DFT results

| formula | space group | theory | result |
|---|---|---|---|
| tetragonal InZnLiP2 | P-4m2 | HSE06 hybrid DFT | theoretical min. direct gap 1.71 eV; mass density 4.21 g cm⁻³; E_compound − E_competing phases 52 meV atom⁻¹ |
| Na3Li2Cu3Ti4O12 | Cmcm | r2SCAN+U | theoretical min. direct gap 2.21 eV |